We ran DFT-r2SCAN on Mo$_2$Cr$_4$Zn$_3$C$_3$ (space group C2/c, #15) and found that its Cr–C nearest-neighbor distance is 1.96 Å, its Mo–C nearest-neighbor distance is 2.10 Å and its shortest Zn–Zn distance is 2.58 Å.
We ran DFT-r2SCAN on SrCa$_2$Ag$_3$ (space group P4/mmm, #123) and found that its real part ε$_1$ of the complex permittivity for 633 nm light is -3.5 and its ε$_2$ at 633 nm is 10.
We ran DFT-r2SCAN on Hf$_4$GaAl (space group P4/mcc, #124) and found that its real part ε$_1$ of the complex permittivity for 633 nm light is 2.6 and its ε$_2$ at 633 nm is 13.
When K2InNpBr8 (space group P2/m) is calculated with r2SCAN+rVV10, the magnetization is 0.11 T.
We ran r2SCAN+U on FrCuNiF$_6$ (space group Imma, #74) and found that its density of states at the Fermi level with spin-orbit coupling is 0.08 per eV per atom.
We ran DFT-r2SCAN on LiMgAl3H12 (space group P21/c) and found that its electron DOS effective mass is 2.5 mₑ, its electron effective density of states (Nc) at 300 K is 9.7e+19 cm^-3, its energy separation to the next conduction band is 0.00 eV, its hole effective mass m$_h$* is 5.6 mₑ, its hole density-of-states effective mass is 9.0 mₑ and its hole effective density of states (Nv) at 300 K is 6.8e+20 cm^-3.
When C$_9$H$_{13}$NO$_6$S (space group P2$_1$, #4) is calculated with DFT-HSE06, the computed smallest direct band-gap energy E$_g$,dir is 5.36 eV and the computed fundamental gap including spin–orbit effects is 5.34 eV.
When Rb$_2$KCu$_2$Cl$_7$ (space group I4/mmm, #139) is calculated with r2SCAN+U+rVV10, the orbital-resolved DOS at E$_F$ for Cu 3d (eV⁻¹ per Cu atom) is 0.38 and the orbital-resolved DOS at E$_F$ for Cl 3p (eV⁻¹ per Cl atom) is 0.13.